Simulation summary

GGA-PBEsol gives intermetallic Hf5Zr [P-6m2] a bulk modulus K of 111 GPa. GGA-PBE predicts that LiBaPdH3 (lithium barium palladium hydride) [P6_3/mmc] has an average electron effective mass of 0.41 m_0. Measurements on CdF2 (Fm-3m) find a = 5.398 Å (CaF2 type, powder, 303 K, X-ray diffraction) and a density of 6.33 g/cm³ (298 K). GGA-PBEsol gives fluorite CdF2 a unit-cell edge length a of 5.384 Å, a density of 6.402 g cm⁻³, a mean distance to the closest neighbouring atom of 2.331 Å and a min. internuclear distance of 2.331 Å. GGA-PBEsol gives TaNb3O10 (tantalum niobium oxide) [Pm] a calculated band-gap energy of 2.07 eV. Experiment gives Pd2Si (P-62m) a work function of 5.1 eV (approximate mid-value of reported values). GGA-PBEsol predicts that the (10-10) surface of Pd2Si [P-62m] (22.2 Å film) has an E_vac − E_F of 4.75 eV. PBE+D3(BJ) gives a sheet of 1T-SnSe2 [P-3m1] (2 layers) a mean distance to the closest neighbouring atom of 2.730 Å, a distance between the outermost atomic planes of 9.196 Å and a mean interlayer spacing ⟨d⟩ of 6.000 Å. GGA-PBEsol predicts that the (010) surface of MgCdHgTe3 (magnesium cadmium mercury telluride) [Imm2] (9.2 Å film) has a calculated band-gap energy of 1.31 eV. LDA (VWN) predicts that a (0001) thin film of Co (about 14 Å thick) has a density of states within about 0.2 eV of the Fermi energy of 0.933 states/eV per atom, a degree of spin polarisation around E_F of -64.61 % and a maximum atom-resolved spin moment of 1.736 μB. r²SCAN gives CoNiSi4 (cobalt nickel silicide) [R-3m] a mean atomic volume of 12.6 Å3/atom. GGA-PBE gives a neutral tantalum vacancy (VTa) in 2H-TaS2 (24-atom cell, S-rich) (remark: doubtful: it includes the strain energy of another functional's geometry) a defect formation energy of 2.10 eV. PBE+D3(BJ) predicts that the (101) surface of Bi2O2Se [I4/mmm] (7.4 Å film) has an EA of 2.91 eV. GGA-PBE predicts that the (010) surface of Mg3Cu5 [Amm2] (6.0 Å film) (remark: doubtful: it includes the strain energy of another functional's geometry) has a surface energy γ of 1.17 J m⁻².